formula, case, functional, remark, isotropic hyperfine parameter a for ¹¹B [MHz], ¹¹B anisotropic hyperfine constant b (A∥ = a + 2b) [MHz], ¹¹B quadrupolar coupling constant C_Q [MHz], spin density integrated over the atom's Voronoi cell [electrons]
c-boron nitride, "O_N-v_N associate, charge +1, spin 1/2, about Cs symmetry, nucleus: B with 2 N at 1.56 Å and 1 B at 1.93 Å, with the most spin", PBEsol on HSE06 geometries, this charge is never the stable one, 30.0, 27.4, 1.47, 0.330